rev-vdW-DF2 run on SiH3CH3 adsorbed on Si-terminated tetragonal MoSi2(112) precovered with 16.9 F per nm², 1.24 nm² cell (remark: the surface itself rearranges; the layer has a lower arrangement that the search missed; may include a further rebuilding of the surface) finished: d(C–H) in the adsorbate = 1.10 Å, d(C–Si) in the adsorbate = 1.88 Å, d(Si–H) in the adsorbate = 1.49 Å
rev-vdW-DF2 run on SiH3CH3 adsorbed on the Si-terminated C54-TiSi2(111) surface precovered with 8.8 Si atoms/nm², slab cell with a surface area of 1.36 nm² finished: d(C–H) in the adsorbate = 1.10 Å, d(C–Si) in the adsorbate = 1.88 Å, maximum Si-H bond length within the adsorbate = 1.50 Å
rev-vdW-DF2 run on SiH3CH3/CH3-covered tetragonal WSi2(112) (Si-terminated, 4.8 CH3/nm²), slab cell with a surface area of 1.24 nm² finished: d(C–H) in the adsorbate = 1.10 Å, d(C–Si) in the adsorbate = 1.88 Å, maximum Si-H bond length within the adsorbate = 1.50 Å